First-principles data

Compound	System	Theory	Remark	Internuclear distance of the fluorine-boron bond [Å]	Shortest H-bond length H···A (accepted from O) [Å]	Vertical position with respect to the top non-H surface atom prior to adsorption [Å]
a-SiO2 (4.1 OH/nm²)	F atom (bonded to B; accepting 2 H bonds from O) of intact adsorbed BF3, adsorption density 0.69 nm⁻²	r2SCAN+rVV10	one small patch, and a learned potential made the glass; the surface is metastable, as it has a lower form; at best metastable, as a reacted form is lower	1.41	1.88	0.4